Simulation summary

wurtzite AlN (P63mc), Si on Al's site next to Ti on Al's site, charge +1, spin 1/2, about C1 symmetry, nucleus: Al with 4 N at 1.88 to 1.89 Å, 3.14 Å from the atom with the most spin | DD-PBE0 on HSE06 geometries (remark: the isotropic part lacks core polarization) | ²⁷Al isotropic hyperfine coupling constant 9.71 MHz | b(²⁷Al) = (A_∥ − A_iso)/2 0.88 MHz
θ-Al2O3 (C2/m), F on O's site next to Mg on Al's site, charge +1, spin 1/2, on the O site with 3 Al at a mean 1.83 Å and the Al site with 6 O at a mean 1.93 Å, about C1 symmetry, nucleus: Al with 6 O at 1.87 to 1.98 Å, 1.98 Å from the atom with the most spin | DD-PBE0 on HSE06 geometries (remark: HSE06, which gave the structure, may spread the hole too far; the isotropic part lacks core polarization) | ²⁷Al isotropic hyperfine coupling constant -15.1 MHz | b(²⁷Al) = (A_∥ − A_iso)/2 1.11 MHz